DFT results

At the HSE06 hybrid DFT level, YCu3Sb2 in P-3m1 (remark: doubtful: the cell is unstable against strain in DFT) shows a second-order elastic constant C11 of 159.5 GPa, a second-order elastic constant C12 of 60.03 GPa, a second-order elastic constant C13 of 46.13 GPa, a second-order elastic constant C33 of 122.8 GPa and a second-order elastic constant C44 of 3.90 GPa.

According to rVV10, AgCaSCl in R3m (remark: doubtful: the cell is unstable against strain in DFT) has a second-order elastic constant C11 of 60.38 GPa, a second-order elastic constant C12 of 15.49 GPa, a second-order elastic constant C13 of 8.25 GPa, a second-order elastic constant C33 of 44.00 GPa and a second-order elastic constant C44 of -14.91 GPa.

According to DFT (PBEsol), the Ti-Rh-Cu compound TiRhCu in I4mm (remark: doubtful: the cell is unstable against strain in DFT) has a second-order elastic constant C11 of 203.2 GPa, a second-order elastic constant C12 of 220.2 GPa, a second-order elastic constant C13 of 144.3 GPa, a second-order elastic constant C33 of 289.7 GPa and a second-order elastic constant C44 of 85.76 GPa.

At the PET-OMat-S (machine-learned potential) level, Zr6Sn2O in Fm-3m (remark: doubtful: the cell is unstable against strain in DFT) shows a second-order elastic constant C11 of 113.5 GPa, a second-order elastic constant C12 of 117.1 GPa and a second-order elastic constant C44 of 50.70 GPa.

At the r2SCAN meta-GGA level, SrMgF₄ (strontium magnesium fluoride) in I4₁/a (remark: doubtful: the cell is unstable against strain in DFT) shows a second-order elastic constant C11 of 103.5 GPa, a second-order elastic constant C12 of 62.42 GPa, a second-order elastic constant C13 of 40.74 GPa, a second-order elastic constant C33 of 94.95 GPa and a second-order elastic constant C44 of 21.76 GPa.

At the DFT (PBEsol) level, CuNa₂PS₄ in I4̄ shows a second-order elastic constant C11 of 69.51 GPa, a second-order elastic constant C12 of 31.43 GPa, a second-order elastic constant C13 of 35.26 GPa, a second-order elastic constant C33 of 31.33 GPa and a second-order elastic constant C44 of 19.49 GPa.

According to EAM (force field), the Mg-Ni-Cu compound Mg₂NiCu in Fm3̄m has a second-order elastic constant C11 of 74.62 GPa, a second-order elastic constant C12 of 82.81 GPa and a second-order elastic constant C44 of 50.46 GPa.

At the PET-OMAD-S (machine-learned potential) level, NiLaBN in P4/nmm shows a second-order elastic constant C11 of 210.4 GPa, a second-order elastic constant C12 of 116.7 GPa, a second-order elastic constant C13 of 88.80 GPa, a second-order elastic constant C33 of 257.8 GPa and a second-order elastic constant C44 of -53.95 GPa.

According to PET-OMat-S (machine-learned potential), Na2CuAsS4 in I-42m (remark: doubtful: the cell is unstable against strain in DFT) has a second-order elastic constant C11 of 46.35 GPa, a second-order elastic constant C12 of 32.74 GPa, a second-order elastic constant C13 of 26.87 GPa, a second-order elastic constant C33 of 66.69 GPa and a second-order elastic constant C44 of -2.57 GPa.

According to r2SCAN meta-GGA, FeGa₂Si (iron gallium silicide) in P6₃/mmc (remark: doubtful: the cell is unstable against strain in DFT) has a second-order elastic constant C11 of 188.2 GPa, a second-order elastic constant C12 of 221.0 GPa, a second-order elastic constant C13 of 63.37 GPa, a second-order elastic constant C33 of 240.1 GPa and a second-order elastic constant C44 of 36.63 GPa.

According to r2SCAN meta-GGA, VAl₂F₄ (vanadium aluminum fluoride) in I4/mmm has a second-order elastic constant C11 of 160.6 GPa, a second-order elastic constant C12 of 37.24 GPa, a second-order elastic constant C13 of 17.26 GPa, a second-order elastic constant C33 of 146.4 GPa, a second-order elastic constant C44 of 18.41 GPa and a maximum spin magnetic moment on a single atom of 1.903 Bohr magnetons.

According to DFT (PBEsol), AgCuSO₄ in I4̄ (remark: doubtful: the cell is unstable against strain in DFT) has a second-order elastic constant C11 of 31.79 GPa, a second-order elastic constant C12 of 185.3 GPa, a second-order elastic constant C13 of 47.55 GPa, a second-order elastic constant C33 of 46.70 GPa and a second-order elastic constant C44 of 18.22 GPa.

At the DFT (PBEsol) level, the Ta-Rh-In compound TaRh₂In in Fm3̄m (remark: doubtful: the cell is unstable against strain in DFT) shows a second-order elastic constant C11 of 150.6 GPa, a second-order elastic constant C12 of 257.2 GPa and a second-order elastic constant C44 of 69.66 GPa.

At the MACE-MPA-0 (machine-learned potential) level, β-HfBaP₂O₈ shows a second-order elastic constant C11 of 120.9 GPa, a second-order elastic constant C12 of 108.2 GPa, a second-order elastic constant C13 of 27.69 GPa, a second-order elastic constant C33 of 67.97 GPa and a second-order elastic constant C44 of 1.90 GPa.

At the HSE06 hybrid DFT level, AgSnSb (silver tin antimonide) in F4̄3m shows a second-order elastic constant C11 of 90.83 GPa, a second-order elastic constant C12 of 46.17 GPa and a second-order elastic constant C44 of -1.54 GPa.

At the PET-OMAD-S+D3(BJ) (machine-learned potential) level, ScLiTe₂ (scandium lithium telluride) in R3m shows a second-order elastic constant C11 of 64.81 GPa, a second-order elastic constant C12 of 22.20 GPa, a second-order elastic constant C13 of 21.29 GPa, a second-order elastic constant C33 of 76.60 GPa and a second-order elastic constant C44 of -8.70 GPa.

At the SevenNet-0 (machine-learned potential) level, the Co-Pt compound CoPt in P4/nmm shows a second-order elastic constant C11 of 309.0 GPa, a second-order elastic constant C12 of 85.32 GPa, a second-order elastic constant C13 of 151.7 GPa, a second-order elastic constant C33 of 194.4 GPa and a second-order elastic constant C44 of -11.49 GPa.

At the MACE-MPA-0 (machine-learned potential) level, SnPb3Se3Te in R3m shows a second-order elastic constant C11 of 41.05 GPa, a second-order elastic constant C12 of 38.82 GPa, a second-order elastic constant C13 of 6.01 GPa, a second-order elastic constant C33 of 25.57 GPa and a second-order elastic constant C44 of 10.41 GPa.

According to MACE-MPA-0 (machine-learned potential), VMnSi2 in F-43m has a second-order elastic constant C11 of 123.8 GPa, a second-order elastic constant C12 of 214.7 GPa and a second-order elastic constant C44 of 8.83 GPa.

At the DFT (PBEsol) level, Zr₆GaGe (zirconium gallium germanide) in P6̄m2 (remark: doubtful: the cell is unstable against strain in DFT) shows a second-order elastic constant C11 of 108.4 GPa, a second-order elastic constant C12 of 154.4 GPa, a second-order elastic constant C13 of 72.16 GPa, a second-order elastic constant C33 of 196.2 GPa and a second-order elastic constant C44 of 46.58 GPa.

According to DFT (PBEsol), Y₂SiMoO₈ in I4̄ (remark: doubtful: the cell is unstable against strain in DFT) has a second-order elastic constant C11 of 239.8 GPa, a second-order elastic constant C12 of 174.0 GPa, a second-order elastic constant C13 of 99.17 GPa, a second-order elastic constant C33 of 240.4 GPa and a second-order elastic constant C44 of 14.85 GPa.

At the PET-OMat-S (machine-learned potential) level, LiInTe₂ (lithium indium telluride) in P3m1 shows a second-order elastic constant C11 of 37.17 GPa, a second-order elastic constant C12 of 35.24 GPa, a second-order elastic constant C13 of 16.03 GPa, a second-order elastic constant C33 of 43.76 GPa and a second-order elastic constant C44 of 2.35 GPa.

At the SevenNet-0 (machine-learned potential) level, In₆Al₂O (indium aluminum oxide) in Fm3̄m shows a second-order elastic constant C11 of 34.75 GPa, a second-order elastic constant C12 of 30.53 GPa and a second-order elastic constant C44 of -4.31 GPa.

According to DFT (PBEsol), the Ta-In compound Ta₇In in Fm3̄m (remark: doubtful: the cell is unstable against strain in DFT) has a second-order elastic constant C11 of 144.9 GPa, a second-order elastic constant C12 of 217.1 GPa and a second-order elastic constant C44 of 80.84 GPa.

At the PET-OMat-S (machine-learned potential) level, the Ba-Cu-Al compound Ba₂CuAl in R3m shows a second-order elastic constant C11 of 12.12 GPa, a second-order elastic constant C12 of 8.12 GPa, a second-order elastic constant C13 of -0.03 GPa, a second-order elastic constant C33 of 0.78 GPa and a second-order elastic constant C44 of -0.68 GPa.

According to MACE-MPA-0 (machine-learned potential), AuInPd in R-3m (remark: doubtful: the cell is unstable against strain in DFT) has a second-order elastic constant C11 of 78.03 GPa, a second-order elastic constant C12 of 129.1 GPa, a second-order elastic constant C13 of 71.12 GPa, a second-order elastic constant C33 of 126.8 GPa and a second-order elastic constant C44 of -16.08 GPa.

According to PET-MAD-S 1.6 (machine-learned potential), RhPt4Al5 in P4/m has a second-order elastic constant C11 of 213.5 GPa, a second-order elastic constant C12 of 103.8 GPa, a second-order elastic constant C13 of 178.6 GPa, a second-order elastic constant C33 of 160.1 GPa and a second-order elastic constant C44 of 91.33 GPa.

According to PET-MAD-S 1.6 (machine-learned potential), In₆PN₄Sb in P3m1 has a second-order elastic constant C11 of 117.8 GPa, a second-order elastic constant C12 of 66.86 GPa, a second-order elastic constant C13 of 29.98 GPa, a second-order elastic constant C33 of 70.22 GPa and a second-order elastic constant C44 of 0.06 GPa.

At the MACE-MPA-0 (machine-learned potential) level, InB₄N₃As₂ in R3m (remark: doubtful: it relaxed to a cell whose proportions differ from the given one's by over 8%) shows a second-order elastic constant C11 of 174.4 GPa, a second-order elastic constant C12 of 193.3 GPa, a second-order elastic constant C13 of 119.1 GPa, a second-order elastic constant C33 of 380.7 GPa and a second-order elastic constant C44 of 73.99 GPa.

At the PET-OMat-S+D3(BJ) (machine-learned potential) level, NaRbKSb (sodium rubidium potassium antimonide) in F4̄3m shows a second-order elastic constant C11 of 11.46 GPa, a second-order elastic constant C12 of 16.74 GPa and a second-order elastic constant C44 of 13.05 GPa.

At the SevenNet-l3i5 (machine-learned potential) level, the Ca-Rh-Ni-Sn compound CaRhNiSn₂ in I4̄m2 shows a second-order elastic constant C11 of 83.76 GPa, a second-order elastic constant C12 of 61.95 GPa, a second-order elastic constant C13 of 80.87 GPa, a second-order elastic constant C33 of 123.6 GPa and a second-order elastic constant C44 of -22.91 GPa.

At the PET-MAD-S 1.6+D3(BJ) (machine-learned potential) level, NaBrF₂ in P6₃/mmc (remark: doubtful: the cell is unstable against strain in DFT) shows a second-order elastic constant C11 of 42.56 GPa, a second-order elastic constant C12 of 14.90 GPa, a second-order elastic constant C13 of 24.92 GPa, a second-order elastic constant C33 of 87.88 GPa and a second-order elastic constant C44 of -10.93 GPa.